DFT results

bare (1̄11) surface of monoclinic HfO₂, surface Hf atom (bonded to 6 O, and to C of the adsorbate; 0.8 Å below the adsorbate-free surface's top heavy atom) beside intact adsorbed InMe3, coverage 0.76 per nm² by PBEsol ΔSCF on r²SCAN+rVV10 geometries (remark: its lab check passed, but had no case like this; its calibration, in a metal, may not carry over; less sure for a transition metal in a compound) => Hf 4f7/2 core-level binding energy (CLBE, from the surface's pre-adsorption vacuum level, aligned to one measured peak) 21.28 eV